Calculated properties

DFT (r2SCAN) run on magnesium palladium fluoride (Mg2Pd3F15) (P-1) (remark: the magnetic order is undecided) finished: maximum magnetic moment on an individual atom = 1.26 μB, saturation magnetisation μ_0M_s = 0.05 T
DFT (r2SCAN) run on lutetium scandium vanadium germanide (LuSc2V3Ge3) (Immm) finished: maximum magnetic moment on an individual atom = 1.99 μB, saturation magnetisation μ_0M_s = 0.00 T, modulus of the electron spin polarization P(E_F) = 0.00 %
r2SCAN+rVV10 run on magnesium vanadium selenide (MgV2Se3) (P-6m2) finished: maximum magnetic moment on an individual atom = 2.41 μB, saturation magnetisation μ_0M_s = 0.00 T, FM stabilisation energy against the most favourable competing order = -202 meV per magnetic atom
DFT (r2SCAN) run on strontium calcium molybdenum telluride (SrCaMoTe4) (Pbam) finished: maximum magnetic moment on an individual atom = 2.09 μB, saturation magnetisation μ_0M_s = 0.11 T, modulus of the electron spin polarization P(E_F) = 73 %, FM stabilisation energy against the most favourable competing order = 10 meV per magnetic atom
DFT (r2SCAN) run on barium vanadium oxide (BaVO3) (P63/mmc) finished: maximum magnetic moment on an individual atom = 0.84 μB, saturation magnetisation μ_0M_s = 0.18 T, modulus of the electron spin polarization P(E_F) = 100 %, FM stabilisation energy against the most favourable competing order = 33 meV per magnetic atom
DFT (r2SCAN) run on copper iridium oxide (CuIrO2) (C2/m) finished: maximum magnetic moment on an individual atom = 0.49 μB, saturation magnetisation μ_0M_s = 0.03 T, modulus of the electron spin polarization P(E_F) = 5 %, FM stabilisation energy against the most favourable competing order = -33 meV per magnetic atom
r2SCANh run on lithium strontium osmium oxide (LiSr3OsO6) (R-3c) finished: maximum magnetic moment on an individual atom = 1.39 μB, saturation magnetisation μ_0M_s = 0.00 T, FM stabilisation energy against the most favourable competing order = -28 meV per magnetic atom
r2SCAN+rVV10 run on strontium copper fluoride (SrCu2F6) (C2/c) finished: maximum magnetic moment on an individual atom = 0.76 μB, saturation magnetisation μ_0M_s = 0.00 T, FM stabilisation energy against the most favourable competing order = -13 meV per magnetic atom
DFT (r2SCAN) run on chromium gallium germanide (Cr2GaGe) (Cmcm) finished: maximum magnetic moment on an individual atom = 3.25 μB, saturation magnetisation μ_0M_s = 0.00 T, modulus of the electron spin polarization P(E_F) = 0.00 %, FM stabilisation energy against the most favourable competing order = -210 meV per magnetic atom
DFT (r2SCAN) run on chromium boride (Cr6B) (Cmcm) finished: maximum magnetic moment on an individual atom = 2.42 μB, saturation magnetisation μ_0M_s = 0.00 T, modulus of the electron spin polarization P(E_F) = 0.00 %, FM stabilisation energy against the most favourable competing order = -201 meV per magnetic atom
DFT (r2SCAN) run on CCr3Fe3Ge2 (Amm2) finished: maximum magnetic moment on an individual atom = 2.53 μB, saturation magnetisation μ_0M_s = 0.00 T, modulus of the electron spin polarization P(E_F) = 0.00 %, FM stabilisation energy against the most favourable competing order = -56.5 meV per magnetic atom
DFT (r2SCAN) run on FeCoAu2 (P4/nmm) (remark: the magnetic order is undecided) finished: maximum magnetic moment on an individual atom = 3.17 μB, saturation magnetisation μ_0M_s = 0.97 T, modulus of the electron spin polarization P(E_F) = 18 %, FM stabilisation energy against the most favourable competing order = 0.0 meV per magnetic atom